Computed values

PBEsol run on CrN (P63mc, No. 186) finished: enthalpy of formation = -0.75 eV per atom; vs lab value: CrN (Fm-3m): formation enthalpy = -123.01 kJ/mol, or -0.63746 eV/atom (298 K)
PBEsol run on K3RhClF5 (Cm, No. 8) finished: enthalpy of formation = -2.19 eV per atom
MS2 run on ScHf3C2S2 (P3m1) (remark: doubtful: it includes the strain energy of another functional's geometry) finished: enthalpy of formation = -1.42 eV per atom
HSE06 run on Ta8Pb (I4/mmm) finished: enthalpy of formation = 0.05 eV per atom
HSE06 run on Au3Cu (Pmmn, No. 59) finished: enthalpy of formation = -0.03 eV per atom; vs lab value: Au3Cu (phase not stated): formation enthalpy = -16.1 kJ/mol (298 K)
r2SCAN run on Al4CN2O (I-42m, No. 121) finished: enthalpy of formation = -1.56 eV per atom
MACE-MPA-0 (machine-learned potential) run on MoCo3Si4 (R3, No. 146) finished: enthalpy of formation = -0.48 eV per atom
vdW-DF3-opt1 run on Cs2AlH4F (P4/mmm, No. 123) (remark: doubtful: it includes the strain energy of another functional's geometry) finished: enthalpy of formation = -0.93 eV per atom
PBEsol run on ordered La2Co2Al0.5Ga0.5 (C2, No. 5) finished: enthalpy of formation = -0.28 eV per atom
mBEEF run on IrCoSi (P4/nmm, No. 129) finished: enthalpy of formation = -0.34 eV per atom
r2SCAN run on NaBaCdBi (F-43m) finished: enthalpy of formation = -0.60 eV per atom
LDA run on W3C (Pnma, No. 62) (remark: doubtful: it includes the strain energy of another functional's geometry) finished: enthalpy of formation = 0.09 eV per atom
PBEsol run on Pb3Cd2Sn3S8 (Cm, No. 8) finished: enthalpy of formation = -0.50 eV per atom
PBEsol run on ordered Hf0.5Ti2.5C (Pm, No. 6) finished: enthalpy of formation = -0.45 eV per atom
OFR2 run on MgTaPd6 (P4/mmm) finished: enthalpy of formation = -0.54 eV per atom
PBEsol run on EuMg5 (C2/m, No. 12) finished: enthalpy of formation = -0.01 eV per atom
N12 run on Y2RuCo3 (R-3m, No. 166) finished: enthalpy of formation = -0.22 eV per atom
TPSS run on MgLaAgPb2 (I-4m2, No. 119) finished: enthalpy of formation = -0.26 eV per atom
OFR2 run on Zr2PtSi2 (Immm, No. 71) finished: enthalpy of formation = -1.05 eV per atom
r2SCAN+SOC run on Zr2WC2 (P4/mbm, No. 127) finished: enthalpy of formation = -0.37 eV per atom
HSE06 run on Pd5Bi (Cmme) (remark: doubtful: it includes the strain energy of another functional's geometry) finished: enthalpy of formation = -0.35 eV per atom
PBEsol run on ZnGeO3 (Pnma, No. 62) finished: enthalpy of formation = -1.60 eV per atom
r2SCAN run on ordered Mg0.5Zn0.375Cd0.125Te (C2, No. 5) finished: enthalpy of formation = -0.80 eV per atom
HSE06 run on Be2Zn3S3Te2 (R3m, No. 160) finished: enthalpy of formation = -0.69 eV per atom
SevenNet-0 (machine-learned potential) run on WRu2Ni3Al4 (P4mm) finished: enthalpy of formation = -0.59 eV per atom
PBEsol run on KAsS3 (Immm, No. 71) finished: enthalpy of formation = -0.45 eV per atom
TM run on PtCoGa (C2/m, No. 12) (remark: doubtful: it includes the strain energy of another functional's geometry) finished: enthalpy of formation = -0.39 eV per atom
HSE06 run on Pb3S2Br2 (C2/m) (remark: doubtful: it includes the strain energy of another functional's geometry) finished: enthalpy of formation = -0.76 eV per atom
r2SCAN run on Rb2KNbO4 (I-42m, No. 121) finished: enthalpy of formation = -2.36 eV per atom
LAK run on ordered Ge0.6Si0.4 (Imma, No. 74) (remark: doubtful: it includes the strain energy of another functional's geometry) finished: enthalpy of formation = 0.03 eV per atom
r2SCAN+D3(BJ) run on NbW2S3Te2Se (Cm, No. 8) finished: enthalpy of formation = -0.72 eV per atom
r2SCAN run on CoNi2In3 (P-3m1) finished: enthalpy of formation = -0.03 eV per atom